Calculated properties

With HSE06, we obtain for Ag on Al's site in alpha-Al2O3 (R-3c) (charge 0, spin 1, about C3 symmetry) a combined contribution of all silver atoms to the net spin magnetisation of 0.85 electrons, a combined contribution of all aluminum atoms to the net spin magnetisation of -0.01 electrons and a combined contribution of all oxygen atoms to the net spin magnetisation of 1.16 electrons.
With DD-PBE0 on HSE06 geometries, we obtain for an Ag atom occupying a Zr lattice site in baddeleyite (zirconium oxide) (+2 charge state, S = 1/2, symmetry close to C1) (remark: a lower, rearranged state exists) a combined contribution of all silver atoms to the net spin magnetisation of 0.00 electrons, a combined contribution of all oxygen atoms to the net spin magnetisation of 1.04 electrons and a combined contribution of all zirconium atoms to the net spin magnetisation of -0.03 electrons.
With HSE06, we obtain for an Ag interstitial defect in β-trisilicon tetranitride (spin-1/2 center with charge -2, near-Cs symmetry) (remark: this charge is never the stable one) a combined contribution of all silver atoms to the net spin magnetisation of 0.15 electrons, a combined contribution of all nitrogen atoms to the net spin magnetisation of 0.35 electrons and a combined contribution of all silicon atoms to the net spin magnetisation of 0.49 electrons.
With HSE06, we obtain for an Ag–Ga defect pair (Ag_Zn–Ga_Zn) in ZnO (zinc(II) oxide) (+1 charge state, S = 1/2, symmetry close to C1) a combined contribution of all silver atoms to the net spin magnetisation of 0.44 electrons, a combined contribution of all gallium atoms to the net spin magnetisation of 0.00 electrons, a combined contribution of all oxygen atoms to the net spin magnetisation of 0.54 electrons and a combined contribution of all zinc atoms to the net spin magnetisation of 0.01 electrons.